Computed values

Li2GeTe3 (#36) / r2SCAN+rVV10 / shear modulus of elasticity: 9 GPa / elastic modulus: 24 GPa
Th5SbTe4 (#123) / r2SCAN+rVV10 / shear modulus of elasticity: 56 GPa / elastic modulus: 139 GPa
Na2SnS3 (#36) / r2SCAN meta-GGA / shear modulus of elasticity: 9 GPa / elastic modulus: 25 GPa
Ti6C2O (#136) / r2SCAN meta-GGA / shear modulus of elasticity: 121 GPa / elastic modulus: 301 GPa
MgRuSn2 (Cmcm) / r2SCAN meta-GGA / shear modulus of elasticity: 47 GPa / elastic modulus: 121 GPa
MnMoN2 (#57) / r2SCAN meta-GGA / shear modulus of elasticity: 126 GPa / elastic modulus: 325 GPa
Cd2Sn2SbP3 (#5) / r2SCAN+rVV10 / shear modulus of elasticity: 27 GPa / elastic modulus: 71 GPa
Hf3Sb (I-4) / r2SCAN meta-GGA / shear modulus of elasticity: 56 GPa / elastic modulus: 147 GPa
Ca7In3N2 (#65) / r2SCAN meta-GGA / shear modulus of elasticity: 34 GPa / elastic modulus: 82 GPa
Cs2U3O8(TeO3)2 (#2) / r2SCAN meta-GGA / shear modulus of elasticity: 16 GPa / elastic modulus: 39 GPa
ErCu6O8Cl (Fm-3m) / r2SCAN+U / shear modulus of elasticity: 55 GPa / elastic modulus: 148 GPa
Y2AuGa3 (#156) / r2SCAN meta-GGA / shear modulus of elasticity: 53 GPa / elastic modulus: 133 GPa